Compound & System & Functional & Remark & ¹⁷O quadrupole coupling C_Q (eQV_zz/h) [MHz] \\
\hline
amorphous InGaZnO$_{4}$ generated with a cooling rate of 270 K/ps & O atom (bonded to 1 In, 1 Ga and 2 Zn at 1.89 to 2.17 Å), defect-free quenched configuration #1 & HSE06 on r²SCAN geometries & such values missed their lab check; a learned potential made the glass & -2.36 \\